Substitutional chlorine on the sulfur site (next to 1 Be and 3 Zn) in rhombohedral Mg2BeZn2S5 in R3m (1 out of 20) was studied in PBEsol, where its lattice parameter along the a axis equals 3.799 angstrom, its c lattice constant equals 47.11 angstrom, its average nearest-neighbor distance at the 4-coordinate dopant site equals 2.454 angstrom and its change in average atomic volume equals 0.964 %. Within PET-OMat-S+D3(BJ) (machine-learned potential), trigonal In3Al3SbP2As3 in P31m is found to have a bulk elastic modulus of 63 GPa.